Calculated properties

## Mn2PtNi in Pmmm, +1.5% biaxial strain in the (001) plane, other dimensions held
DFT-LDA results
remark: doubtful
lowest ω_opt(Γ) (< 0 if imaginary): 111.8 cm^-1

## tetragonal ZrMoN2 in P4/mmm
GGA-PBEsol results
lowest ω_opt(Γ) (< 0 if imaginary): -120.3 cm^-1

## rhombohedral AgCoMn2Sb2 in R3m
MACE-MPA-0 (machine-learned potential) results
lowest ω_opt(Γ) (< 0 if imaginary): 64.17 cm^-1

## hexagonal YLa in P-6m2
GGA-PBE results
lowest ω_opt(Γ) (< 0 if imaginary): 58.34 cm^-1

## trigonal CO2 in P3121
GGA-PBEsol results
lowest ω_opt(Γ) (< 0 if imaginary): 199.2 cm^-1
average high-frequency dielectric constant: 3.485
static refractive index n(0) averaged over directions: 1.867
Δn (ne − no): 0.045
observed: CO2 (solid, Pa-3): refractive index = 1.41 (at 589 nm)

## monoclinic Ni11Fe4Mn in Cm
MEAM (force field) results
lowest ω_opt(Γ) (< 0 if imaginary): 74.86 cm^-1

## monoclinic Hf6SnGe7 in C2/m
PET-OMat-S (machine-learned potential) results
remark: doubtful: it relaxed to a cell whose proportions differ from the given one's by over 8%
lowest ω_opt(Γ) (< 0 if imaginary): 18.38 cm^-1

## Sr3CoFe2O6 in P4/mmm
PET-OMat-S (machine-learned potential) results
lowest ω_opt(Γ) (< 0 if imaginary): 60.32 cm^-1

## cubic Ag3Al in Pm-3m
EAM (force field) results
lowest ω_opt(Γ) (< 0 if imaginary): 107.4 cm^-1

## vacancy-ordered double perovskite TiRb2Cl6
GGA-PBEsol results
lowest ω_opt(Γ) (< 0 if imaginary): 42.91 cm^-1

## orthorhombic Al4PAs3 in Pmm2
GFN1-xTB (tight binding) results
lowest ω_opt(Γ) (< 0 if imaginary): 58.09 cm^-1

## HfTiO4 in I-4m2, at 10 GPa
GGA-PBEsol results
remark: doubtful
lowest ω_opt(Γ) (< 0 if imaginary): 59.36 cm^-1

## rhombohedral LuKS2 in R-3m, (10-10) biaxial strain, ε = +1.5%
r²SCAN results
lowest ω_opt(Γ) (< 0 if imaginary): 93.61 cm^-1
average high-frequency dielectric constant: 4.478
static refractive index n(0) averaged over directions: 2.116

## tetragonal BiCa4As in I4mm, under 1 GPa
GGA-PBE results
lowest ω_opt(Γ) (< 0 if imaginary): 68.90 cm^-1

## hcp Rh in P63/mmc, at 4.5 GPa
GGA-PBEsol results
lowest ω_opt(Γ) (< 0 if imaginary): 163.4 cm^-1

## CuAu-I ordered GaInAs2, (001) biaxial strain, ε = -0.8%
r²SCAN results
lowest ω_opt(Γ) (< 0 if imaginary): 65.84 cm^-1